Computed values

Zr2N2Se [P63/mmc], at 8 GPa
functional: DFT (PBEsol)
lowest optical phonon at the zone centre (negative if imaginary): 84.30 cm⁻¹

Mo4W3Nb2 [P-3m1], +1% (0001) biaxial strain
functional: HSE06 hybrid DFT
density of states within about 0.2 eV of the Fermi level: 0.325 states/eV per atom
energy relative to the unstrained cell: 4.191 meV/atom
mean in-plane stress, positive in tension: 4.292 GPa

YLaKRbO4 [P2/m]
functional: DFT (PBEsol)
volume: 17.5 Å³ per atom

Al2VTi3N2 [P3m1]
functional: PET-MAD-S 1.6 (machine-learned potential)
energy of formation: -1.20 eV per atom

VPt3 [Pm-3m], +1% uniaxial strain along [111]
functional: LAK
remark: doubtful
mean Fermi velocity: 3.131 10⁵ m/s

In4YN5 [I-4m2]
functional: r2SCAN+D3(BJ)-ATM
volume: 16.0 Å³ per atom

TaSi5Mo2Ru4 [I4/mmm]
functional: PET-OMAD-S (machine-learned potential)
bulk modulus: 248 GPa

CdAg2SiS3Se [Cm]
functional: HSE06 hybrid DFT
lattice constant a: 8.012 Å
lattice constant b: 7.902 Å
lattice constant c: 7.094 Å
density: 4.736 g/cm³
mean distance to the nearest neighbour: 2.315 Å
β of the conventional cell: 123.9 °

full-Heusler SnFe2Ti
functional: rSCAN
remark: doubtful: the run may have ended in a false, metastable or unconverged electronic or spin state
computed band gap: 0.33 eV

Sc3Zn [I4/mmm]
functional: PET-OMat-S (machine-learned potential)
lowest optical phonon at the zone centre (negative if imaginary): 85.40 cm⁻¹

Mg4ZnS5 [R3m]
functional: DFT (PBEsol)
energy of formation: -1.29 eV per atom

Mn2CuAgO4 [P-6m2]
functional: DFT (PBEsol)
remark: not the ground state
density: 6.162 g/cm³
mean distance to the nearest neighbour: 1.943 Å
lattice constant a: 3.021 Å
lattice constant c: 11.77 Å
mean distance from the Mn site to its 6 nearest neighbours: 2.005 Å